Calculated properties

At the r²SCAN level, rhombohedral HfPd3Se5 [R3] shows a lowest Γ-point phonon frequency excluding acoustic modes (imaginary reported as negative) of 63.90 cm^-1.
According to r²SCAN, tetragonal Ga2Bi5ScO2 [I4/mmm] has a N(E) within ~0.4 eV of E_F of 0.513 states/eV per atom and a maximum zone-centre vibrational frequency of the computational cell of 544.9 cm^-1.
At the PBEsol+DMFT level, trigonal Ta5TiC6 [P-3m1] shows a long-time d-shell moment in the paramagnet (maximum over sites) of 0.048 μ_B, a maximum instantaneous local moment of a d shell of 1.508 μ_B and a quasiparticle mass enhancement of 1.015.
At the SCAN+rVV10 level, monoclinic ordered MgTe0.25S0.75 [Cm] shows a mean atomic volume of 24.8 Å³/atom.
According to PET-MAD-S 1.6 (machine-learned potential), AgAuSn [R-3m] (remark: without LO-TO splitting) has a highest phonon wavenumber at q = 0 (without LO–TO splitting) of 172 cm^-1.
According to HSE03, rhombohedral Ti2WHfC4 [R3m] has a computed energy band gap of 0.00 eV.
At the PBEsol level, RbCaSbI6 [P312] (+0.75% biaxial strain in the (0001) plane) (remark: without LO-TO splitting) shows a highest phonon wavenumber at q = 0 (without LO–TO splitting) of 187 cm^-1.
According to OFR2, CsRbK2Se2 [P4mm] has a hole conductivity effective mass (directional harmonic mean) of 1.578 m₀.
At the r2SCAN+rVV10 level, monoclinic Sn4S5O [Cm] shows a m_e* of 0.81 m₀.
According to LAK, tetragonal Ir3Ti2Mg [P4/mmm] (remark: doubtful: it includes the strain energy of another functional's geometry) has a ΔH_f of -0.93 eV per atom.
According to HSE06, rhombohedral SnBaNa2Br6 [R3] has a computed energy band gap of 4.27 eV.
At the GAM level, KPN2 [Fd-3m] shows a lowest Γ-point phonon frequency excluding acoustic modes (imaginary reported as negative) of -216.7 cm^-1, an ε_∞ (isotropic average) of 4.111, an isotropically averaged refractive index n(λ → ∞) of 2.027 and an optical anisotropy Δn (n_e − n_o) of 0.000.